Computed values

crystal  symmetry  experiment  method  result
MnVF4  Cmmm  -  r2SCAN  magnetisation μ0M in r2SCAN 0.30 T
SrNbS2  R-3m  -  r2SCAN  density 4.59 g/cm³; cohesive energy 5.01 eV/atom
beta-manganese monoboride  -  saturation moment per atom 0.96 μB  PBE  largest atomic moment 1.81 μB; magnetisation 1.29 T; size of the spin polarisation at Fermi level 32 %; lead of parallel spins over the best other order 68 meV per magnetic atom
Na2BeSnS4  I-4  -  r2SCAN  density 2.79 g/cm³; cohesive energy 3.67 eV/atom